Calculations on TiTaNi2Al4 [Pmm2, no. 25] with PET-OMat-S (machine-learned potential) yield an energy of formation of -0.33 eV/atom. Calculations on Bi6S2Se2Te5 [C2/m, no. 12] with r2SCAN+D3(BJ) yield an energy of formation of -0.34 eV/atom. Calculations on LiNbRhGa [F-43m] with MACE-MPA-0 (machine-learned potential) yield an energy of formation of -0.48 eV/atom. With PBEsol, we obtain for Ca2Ta2O7 [P2_1, no. 4] an energy of formation of -3.12 eV/atom. Calculations on CoNi3 [I4/mmm] with LDA yield an energy of formation of 0.00 eV/atom. Calculations on Ag2ZnCl4 [Ama2, no. 40] with PBEsol yield an energy of formation of -0.70 eV/atom. With PBEsol, we obtain for MnMoPtNi [Pmmm, no. 47] (remark: doubtful) an energy of formation of -0.16 eV/atom. With HSE06, we obtain for Be4OsGe [F-43m, no. 216] (remark: doubtful: it includes the strain energy of another functional's geometry) an energy of formation of -0.24 eV/atom.